DFT results

Compound & Space group & Case & Method & Remark & Result & measured \\
\hline
α-Ga2O3 & R-3c & Nb substituting for Ga, 1 in 16 & DFT (r2SCAN) & - & unit cell dimension a 5.020 Å; c 13.55 Å; avg. dopant–NN distance (6 neighbors) 2.116 Å; change in average atomic volume 2.229 % & - \\
MoWO6 & P4mm & Ta substituting for W, 1 in 4 & DFT (r2SCAN) & - & unit cell dimension a 5.323 Å; c 4.007 Å; avg. dopant–NN distance (5 neighbors) 1.936 Å; change in average atomic volume 0.882 % & - \\
Cu$_{3}$Hf & Pmmn, orthorhombic & - & DFT (r2SCAN) & - & unit cell dimension a 4.399 Å; b-axis length 5.586 Å; c 4.518 Å; ρ$_{calc}$ 11.04 g cm⁻³; ⟨d$_{NN}$⟩ 2.544 Å; mean interatomic distance between copper and its 12 nearest neighbouring atoms 2.696 Å & - \\
LaSrNaF$_{6}$ & P3, trigonal & - & hybrid DFT (HSE06) & - & unit cell dimension a 6.223 Å; c 3.845 Å & - \\
PtRu$_{3}$ & P6$_{3}$/mmc, hexagonal & Mn$_{Ru}$ defect, 16.7% Mn doping & DFT-PBEsol & - & unit cell dimension a 5.398 Å; c 4.291 Å; avg. dopant–NN distance (12 neighbors) 2.671 Å; change in average atomic volume -1.412 % & - \\
Ni$_{3}$Y & C2/m, monoclinic & Lu$_{Y}$ defect (16-fold site), on 1 of 9 sublattice sites & DFT (r2SCAN) & - & unit cell dimension a 8.532 Å; b-axis length 4.925 Å; c 8.516 Å; avg. dopant–NN distance (16 neighbors) 2.965 Å; change in average atomic volume -0.443 % & - \\
Al$_{2}$InScN$_{4}$ & C2/m, monoclinic & - & DFT (r2SCAN) & - & unit cell dimension a 10.20 Å; b-axis length 3.061 Å; c 5.257 Å & - \\
K$_{3}$SiTe$_{3}$ & C2/m, monoclinic & Sb$_{Si}$ defect, on 1 of 4 sublattice sites & DFT (r2SCAN) & - & unit cell dimension a 9.758 Å; b-axis length 13.88 Å; c 9.003 Å; avg. dopant–NN distance (4 neighbors) 2.818 Å; change in average atomic volume 2.559 % & - \\
Ge5Si & P2/m & B substituting for Si, 1 in 8 & DFT (r2SCAN) & - & unit cell dimension a 6.852 Å; b-axis length 3.955 Å; c 9.692 Å; avg. dopant–NN distance (4 neighbors) 2.145 Å; change in average atomic volume -1.763 % & - \\
ZrHf$_{2}$CN$_{2}$ & C2/m, monoclinic & O$_{N}$ defect, on 1 of 10 sublattice sites & DFT (r2SCAN) & - & unit cell dimension a 5.611 Å; b-axis length 9.765 Å; c 3.241 Å; avg. dopant–NN distance (6 neighbors) 2.367 Å; change in average atomic volume 0.122 % & - \\
HgZn4Te5 & Imm2 & - & hybrid DFT (HSE06) & - & unit cell dimension a 4.400 Å; b-axis length 22.02 Å; c 6.229 Å; ρ$_{calc}$ 6.055 g cm⁻³; ⟨d$_{NN}$⟩ 2.676 Å; minimum distance between any two atoms 2.656 Å & - \\
CuAuBa & P$\bar{6}$m2, hexagonal & Li$_{Au}$ defect, on 1 of 8 sublattice sites & DFT (r2SCAN) & - & unit cell dimension a 4.561 Å; c 4.450 Å; avg. dopant–NN distance (3 neighbors) 2.659 Å; change in average atomic volume 0.708 % & - \\
Ba4SrTe5 & Fmmm & As substituting for Te (next to 5 Ba and 1 Sr), 1 in 15 & DFT (r2SCAN) & - & unit cell dimension a 6.985 Å; b-axis length 6.970 Å; c 34.88 Å; avg. dopant–NN distance (6 neighbors) 3.427 Å; change in average atomic volume -0.956 % & - \\
PtCu3Al3 & R3m & - & DFT (r2SCAN) & - & unit cell dimension a 2.785 Å; c 43.12 Å & - \\
Al$_{3}$NiCoIr & P3m1, trigonal & Ru$_{Ni}$ defect, on 1 of 6 sublattice sites & DFT-PBEsol & - & unit cell dimension a 4.113 Å; c 5.053 Å; avg. dopant–NN distance (14 neighbors) 2.703 Å; change in average atomic volume 0.625 % & - \\
orthorhombic calcium titanium trioxide & - & Bi$_{Ti}$ defect, on 1 of 8 sublattice sites & DFT (r2SCAN) & - & unit cell dimension a 5.564 Å; b-axis length 7.694 Å; c 5.420 Å; avg. dopant–NN distance (6 neighbors) 2.164 Å; change in average atomic volume 4.117 % & - \\
AgRh$_{2}$Se$_{4}$ & I4$_{1}$/amd, tetragonal & Te$_{Se}$ defect, on 1 of 16 sublattice sites & DFT (r2SCAN) & - & unit cell dimension a 7.509 Å; c 10.64 Å; avg. dopant–NN distance (4 neighbors) 2.628 Å; change in average atomic volume 1.285 % & - \\
Hf2VZn & P4/mmm & - & DFT (r2SCAN) & - & unit cell dimension a 3.268 Å; c 6.688 Å & - \\
corundum V2O3 & R-3c & Sn substituting for V, 1 in 16 & DFT-PBEsol & doubtful & unit cell dimension a 4.838 Å; c 14.24 Å; avg. dopant–NN distance (6 neighbors) 2.061 Å; change in average atomic volume 2.719 % & - \\
tetragonal iron disilicide & - & Na$_{Fe}$ defect, 12.5% Na doping & DFT (r2SCAN) & - & unit cell dimension a 2.751 Å; c 5.125 Å; avg. dopant–NN distance (8 neighbors) 2.538 Å; change in average atomic volume 5.741 % & - \\
AlAg$_{2}$Ba & P6$_{3}$/mmc, hexagonal & In$_{Ag}$ defect, on 1 of 16 sublattice sites & DFT (r2SCAN) & - & unit cell dimension a 4.632 Å; c 11.68 Å; avg. dopant–NN distance (6 neighbors) 2.881 Å; change in average atomic volume 0.867 % & - \\
NiAs-type SnPt & - & - & DFT-PBEsol & - & unit cell dimension a 4.122 Å; c 5.442 Å & a = 4.11 Å (NiAs type) \\
Ti$_{2}$GaCuO$_{6}$ & R3, rhombohedral & Mn$_{Cu}$ defect, on 1 of 4 sublattice sites & DFT (r2SCAN) & - & unit cell dimension a 5.080 Å; c 13.75 Å; avg. dopant–NN distance (3 neighbors) 2.066 Å; change in average atomic volume 0.651 % & - \\
Zr3Pt4Si4 & Immm & - & DFT (r2SCAN) & - & unit cell dimension a 4.025 Å; b-axis length 6.802 Å; c 13.05 Å; ρ$_{calc}$ 10.84 g cm⁻³; ⟨d$_{NN}$⟩ 2.519 Å; mean interatomic distance between zirconium and its 6 nearest neighbouring atoms 2.877 Å & - \\